* reaction Rh(cyclo[CCH2CH2CHCHCH2CH2CH])(EtCp)* → Rh(EtCp)* + cyclo[CCH2CH2CHCHCH2CH2CH]* on Rh(100): rev-vdW-DF2 (remark: this method puts whole depositions too far uphill; an adsorbate's ring lies on the surface, and has nearly left its metal) reaction energy with each species adsorbed separately -0.13 eV